Computed values

At the r²SCAN molecular dynamics level, the recoil ejection of CuF from the surface of pristine Cu(111) after an uptake of 4.6 F atoms nm⁻² (kick along the outward normal to the group CuF as a whole with ligands that it shared with its neighbours, which has 9 Cu-Cu and 2 F-Cu bonds to the surface and whose Cu lies 1.45 Å below the highest atom, 0.66 nm² cell at 0 K) (remark: not checked against measurements) shows an estimated outward kinetic energy of the ejected CuF after a recoil of 7.591 eV of 2.61 eV.
At the ωB97M-V//ωB97X-D3(BJ) level, the gas-phase ligand exchange Rh(C2H4)2(acac) + AlH3 → RhH(C2H4)2 + AlH2(acac) (acac: acetylacetonate) (remark: not checked against measurements) shows a heat of reaction ΔH at 298 K of -124.3 kJ mol⁻¹, a ΔG<sub>r</sub> at 1 bar and 100 °C of -139.5 kJ mol⁻¹, a ΔG<sub>r</sub> at 1 bar and 200 °C of -143.8 kJ mol⁻¹, a ΔG<sub>r</sub> at 1 bar and 300 °C of -148.2 kJ mol⁻¹ and a ΔG<sub>r</sub> at 1 bar and 400 °C of -152.6 kJ mol⁻¹.
According to r²SCAN+rVV10, In-doped wurtzite ZnO with In on 4.17% of cation sites and charge-compensating vacancies on 2.08% of cation sites (stress-free, one Zn<sub>45</sub>In<sub>2</sub>O<sub>48</sub> SQS, homogeneous ferroelectric reversal along the path through the layered-hexagonal nonpolar reference) (remark: not checked against measurements) has a ferroelectric switching barrier of 84.6 meV per formula unit, an energy of the switched state referenced to the as-built state, dopants staying on the same sites of 0.1 meV per formula unit and a spontaneous polarization P<sub>s</sub> (half the switched charge along c) of 82.0 μC/cm².
At the r2SCAN level, an O atom (bonded to 2 In and 1 Ga; to 3 In and 1 Ga without the defect; 2.94 Å from the defect) at an O vacancy holding one H (charge +1; as H on metal; the missing O was bonded to 1 In, 1 Ga and 2 Zn; nearest metals Zn at 1.8 Å, In at 2.2 Å, Zn at 2.3 Å, Zn at 3.0 Å and Ga at 3.1 Å) in non-crystalline InGaZnO<sub>4</sub> formed by cooling at 3 kelvin per picosecond (remark: not checked against measurements; a learned potential made the glass; without the cell's charged background, about 0.2 eV higher per unit of positive charge; with the core hole its sign may differ) shows an initial-state oxygen 1s core-electron binding energy minus its mean value in the film without defects of -0.08 eV and a ΔE<sub>B</sub>(O 1s, initial state) with respect to the same site in the defect-free cell of -0.29 eV.
At the r²SCAN+rVV10 level, P42/nmc HfO<sub>2</sub> containing 6.25 cation% W and compensating cation vacancies on 3.12% of the cation sites (unstressed, disorder represented by a single Hf<sub>29</sub>W<sub>2</sub>O<sub>64</sub> quasirandom cell) (remark: this method missed its lab check; the tetragonal cell is distorted, and is tetragonal only on average; the cell is held, and may deform if free) shows a tr(ε^S)/3 (static, relative) of 31.8, a lowest principal low-frequency permittivity at constant strain, electronic plus ionic of 21.2, an intermediate principal low-frequency dielectric constant at constant strain, ionic plus electronic of 31.2 and a largest eigenvalue of the static dielectric tensor at fixed strain of 42.8.
According to r²SCAN ΔSCF, N on O's site next to W on In's site in bixbyite In2O3 (Ia-3) (charge +2, on the In site with 6 O at 2.13 to 2.23 Å, atom: N with 1 W at 1.80 Å and 3 In at 2.32 to 2.39 Å, part of the defect) (remark: such values missed their lab check) has a N 1s XPS chemical shift vs. N on the O site (q = -1) of 2.38 eV, an initial-state N 1s binding-energy shift with respect to the N_O defect with charge -1 of 2.23 eV and a final-state relaxation contribution to the N 1s BE shift (reference: N on the O sublattice at charge -1) of 0.15 eV.
According to HSE06 (relaxed in HSE06), one N atom replacing one O atom in amorphous In-Ga-Zn oxide (In:Ga:Zn atomic ratio 2:1:1) (parent site O, CN = 3: Ga (1.87 Å), In (2.10 Å), In (2.25 Å)) (remark: a learned potential made the glass; not checked against measurements, and a related check on crystals missed; one site in one model) has a ΔE<sub>rxn</sub> of O vacancy filling (½N<sub>2</sub> reference, charge 0 → -1, E<sub>F</sub> = E<sub>C</sub>, negative when favored) of 0.30 eV and a ΔE<sub>rxn</sub> of O vacancy filling (½N<sub>2</sub> reference, charge +2 → -1, E<sub>F</sub> = E<sub>C</sub>, negative when favored) of 0.50 eV.
According to transition-state theory on rev-vdW-DF2//r²SCAN+rVV10, the reaction O-H* + MoCl5 → O-MoCl4* + HCl (first ligand exchange) on hydroxylated α-Al2O3(0001), with 15.3 bridging OH per nm² (1.37 nm² cell) (remark: r2SCAN+rVV10 missed its lab check on barriers) has a log10(k/s⁻¹) from an intermediate at 100 °C of 7.1, a log10(k/s⁻¹) from an intermediate at 200 °C of 8.5, a log10(k/s⁻¹) from an intermediate at 300 °C of 9.4 and a log10(k/s⁻¹) from an intermediate at 400 °C of 10.0.
At the rev-vdW-DF2 level, BH<sub>2</sub>OC(CF<sub>3</sub>)(CHC(CF<sub>3</sub>)(O)) on the (211) surface of iridium (remark: this method missed its lab check on binding energies; a bond is so stretched that an adsorbate may be little more than its pieces; some starts fell apart, so it may be short-lived) shows a Gibbs adsorption energy within the harmonic approximation at 200 °C and 10 Pa of -1.41 eV, a Gibbs adsorption energy within the harmonic approximation at 300 °C and 10 Pa of -1.12 eV and a Gibbs adsorption energy within the harmonic approximation at 400 °C and 10 Pa of -0.84 eV.
At the rev-vdW-DF2 level, scission of SiH<sub>2</sub>I<sub>2</sub>* into SiHI<sub>2</sub>* and H* on the (100) face of the δ phase of Ni<sub>2</sub>Si terminated by Ni (axes b < a < c) (remark: not checked against measurements; an adsorbate has partly split) shows a reaction energy with each species adsorbed separately of -0.28 eV.
At the r²SCAN+rVV10//rev-vdW-DF2 level, HCN(a) → CH(a) + N(a) on the Si-terminated (10-12) face of TaSi<sub>2</sub> (remark: the same calculation in rev-vdW-DF2 missed its lab check) shows an activation energy (E<sub>a</sub>) relative to the adsorbed reactant state of 0.92 eV and a transition-state energy relative to the gas-phase reactant of -1.30 eV.
According to rev-vdW-DF2, W(110) with subsurface interstitial F (most stable subsurface site within 2.15 Å of the surface, 1.8 F per nm²) has a height of F relative to the top atomic plane of the clean surface of -0.59 Å, a nearest-neighbor F–W distance of 2.11 Å and an AIM atomic charge q_F of -0.83 e.